Calculated properties

Formula, Space group, System, Method, Remark, Result, experiment
Ag2NiSn, No. 129, -, DFT (PBE), -, density of states within about 0.2 eV of the Fermi energy 0.487 states/eV per atom, -
LaRh2As2, No. 129, under biaxial strain of +1.5% in the (001) plane, PW91, -, density of states within about 0.2 eV of the Fermi energy 0.759 states/eV per atom, -
Ti2Pd3AlBr2, I-4m2, on the lattice of Ti2Pd3AlI2, DFT-LDA, -, density of states within about 0.2 eV of the Fermi energy 0.983 states/eV per atom; spin polarisation near the Fermi level 0.78 %; largest atomic spin magnetic moment 0.040 Bohr magnetons, -
Pt2Ni2GeSi3, No. 6, under biaxial strain of +0.8% in the (001) plane, optB88-vdW, -, density of states within about 0.2 eV of the Fermi energy 0.234 states/eV per atom, -
Co5Pt2Cu, No. 156, -, r2SCAN meta-GGA, -, density of states within about 0.2 eV of the Fermi energy 0.763 states/eV per atom; spin polarisation near the Fermi level -62.75 %; largest atomic spin magnetic moment 2.059 Bohr magnetons, -
WP2, No. 12, +4.5% [010]/[001] shear strain, DFT (PBEsol), -, density of states within about 0.2 eV of the Fermi energy 0.254 states/eV per atom; E(ε) − E(0) 7.303 meV atom⁻¹; τ_shear 3.490 GPa, -
NbVN2, No. 123, -, DFT (PBE), -, density of states within about 0.2 eV of the Fermi energy 0.714 states/eV per atom; avg. Fermi velocity vF 4.596 10⁵ m/s; spin polarisation near the Fermi level 26.89 %; largest atomic spin magnetic moment 0.950 Bohr magnetons, -
B2 InY, -, -, rSCAN, -, density of states within about 0.2 eV of the Fermi energy 0.478 states/eV per atom; avg. Fermi velocity vF 4.801 10⁵ m/s, -
CoPd, Pmmn, -0.75% biaxial strain in the (010) plane, DFT (PBEsol), -, density of states within about 0.2 eV of the Fermi energy 1.102 states/eV per atom; spin polarisation near the Fermi level -75.20 %; largest atomic spin magnetic moment 1.834 Bohr magnetons; E(ε) − E(0) 0.674 meV atom⁻¹; ⟨σ∥⟩ (tension positive) -1.084 GPa, "unstrained CoPd (phase not stated): ordered moment 2 μB (for Co, neutron diffraction)"
LaB2C2, P4/mbm, "+1.5% uniaxial strain along [110], other dimensions held", DFT (PBEsol), -, density of states within about 0.2 eV of the Fermi energy 0.198 states/eV per atom; E(ε) − E(0) 3.508 meV atom⁻¹; stress along the uniaxial loading direction (positive for tension) 6.888 GPa, -
PdFe, No. 221, -, AM05, not the ground state, density of states within about 0.2 eV of the Fermi energy 1.540 states/eV per atom; avg. Fermi velocity vF 2.673 10⁵ m/s; spin polarisation near the Fermi level -84.57 %; largest atomic spin magnetic moment 3.062 Bohr magnetons, "PdFe (CuAu type, P4/mmm): ordered moment 2.9 μB (for Fe, ordered state)"
PdPb2Zn, No. 25, -, r2SCAN meta-GGA, -, density of states within about 0.2 eV of the Fermi energy 0.354 states/eV per atom, -
ZrTiN2, No. 123, -, MS2, -, density of states within about 0.2 eV of the Fermi energy 0.405 states/eV per atom; avg. Fermi velocity vF 7.498 10⁵ m/s, -
La2MnAlO6, No. 123, under an applied pressure of 5 GPa, DFT-LDA, -, density of states within about 0.2 eV of the Fermi energy 0.132 states/eV per atom, -
WMoAgAl5, P4/mmm, "+3.6% biaxial strain in the (100) plane, other dimensions held", LAK, -, density of states within about 0.2 eV of the Fermi energy 0.126 states/eV per atom, -
Co3Au3Sn2, R-3m, -, AM05, -, density of states within about 0.2 eV of the Fermi energy 1.002 states/eV per atom; spin polarisation near the Fermi level -59.32 %; largest atomic spin magnetic moment 1.685 Bohr magnetons, -